DFT results

With DFT-r2SCAN, we obtain for CdPbF6 (space group R-3) a mean nearest-neighbour (NN) spacing of 2.095 angstrom, a length of lattice vector c of 15.33 angstrom and a mean Pb-site bond distance (CN = 6) of 2.077 angstrom.

Calculations on magnesium boron nitride (Mg₃BN₃) (space group P4/mmm) (+2% (001) biaxial strain, out-of-plane dimension fixed) with DFT-r2SCAN yield a mean nearest-neighbour (NN) spacing of 1.756 angstrom, a shortest B–neighbor distance in the first coordination shell of 1.344 angstrom and a longest B–X distance (X = first-shell neighbor) of 1.344 angstrom.

Calculations on NiIn₂ (space group I4/mcm) (at the lattice parameters of IrIn₂) with DFT-PBEsol yield a mean nearest-neighbour (NN) spacing of 2.743 angstrom and a mean Ni-site bond distance (CN = 10) of 2.766 angstrom.

Calculations on hafnium nitride (HfN) (space group P6₃/mmc) with DFT-r2SCAN (remark: doubtful: two programs disagree under PBEsol) yield a mean nearest-neighbour (NN) spacing of 2.259 angstrom and a length of lattice vector c of 5.415 angstrom.

Calculations on MgHg₃S₂Te₂ (space group Amm2) (at the lattice parameters of CdHg₃S₂Te₂) with DFT-r2SCAN yield a mean nearest-neighbour (NN) spacing of 2.632 angstrom and a mean Mg-site bond distance (CN = 4) of 2.660 angstrom.

With DFT-HSE06, we obtain for LaCu2BiO2Se2 (space group P4mm) (+1.5% biaxial strain in the (100) plane, other dimensions held) a mean nearest-neighbour (NN) spacing of 2.424 angstrom, a shortest O–neighbor distance in the first coordination shell of 2.304 angstrom and a longest O–X distance (X = first-shell neighbor) of 2.413 angstrom.

Calculations on MoFeCoPb (space group F-43m) (at the lattice parameters of CrFeCoPb) with DFT-r2SCAN yield a mean nearest-neighbour (NN) spacing of 2.644 angstrom and a mean Mo-site bond distance (CN = 8) of 2.644 angstrom.

With DFT-r2SCAN, we obtain for Ba₄Ge₃O₁₀ (space group I4/mmm) (at the lattice parameters of Ba₄Sn₃O₁₀) a mean nearest-neighbour (NN) spacing of 2.153 angstrom and a mean Ge-site bond distance (CN = 6) of 2.011 angstrom.

With DFT-HSE06, we obtain for In₂Al₄P₃As₃ (space group P3m1) (+2% (0001) biaxial strain, out-of-plane dimension fixed) a mean nearest-neighbour (NN) spacing of 2.457 angstrom, a shortest Al–neighbor distance in the first coordination shell of 2.373 angstrom and a longest Al–X distance (X = first-shell neighbor) of 2.509 angstrom.

With DFT-PBEsol, we obtain for InBi (space group P4/nmm) (+1.5% shear strain between [100] and [001]) a mean nearest-neighbour (NN) spacing of 3.119 angstrom, a shortest In–neighbor distance in the first coordination shell of 3.119 angstrom and a longest In–X distance (X = first-shell neighbor) of 3.849 angstrom.

With DFT-r2SCAN, we obtain for SrMgS₂O₈ (space group R-3) (at the lattice parameters of BaMgS₂O₈) a mean nearest-neighbour (NN) spacing of 1.650 angstrom and a mean Sr-site bond distance (CN = 12) of 2.940 angstrom.

Calculations on Ca₂AuAs (space group R3m) (at the lattice parameters of Ba₂AuAs) with DFT-r2SCAN yield a mean nearest-neighbour (NN) spacing of 3.064 angstrom.